| Formula | System | Functional | Remark | Mean initial-state Se 3d binding energy shift of 4 atoms at 2.4 Å from the defect centre, relative to the pristine crystal [eV] | Mean initial-state W 4f binding energy shift of 2 atoms at 2.5 Å from the defect centre, relative to the pristine crystal [eV] | Mean initial-state Se 3d binding energy shift of 2 atoms at 3.3 Å from the defect centre, relative to the pristine crystal [eV] | Mean initial-state Se 3d binding energy shift of 2 atoms at 3.4 Å from the defect centre, relative to the pristine crystal [eV] | Mean initial-state W 4f binding energy shift of 2 atoms at 3.4 Å from the defect centre, relative to the pristine crystal [eV] | Mean initial-state W 4f binding energy shift of 2 atoms at 4.2 Å from the defect centre, relative to the pristine crystal [eV] |
|---|---|---|---|---|---|---|---|---|---|
| 2H-WSe₂ | nearest-neighbor Hᵢ–Ta_W pair, 2H polytype, at the measured lattice, charge 0 | r2SCAN | such values missed their lab check, which had only other elements | -0.14 | 0.30 | 0.14 | -0.24 | -0.06 | -0.11 |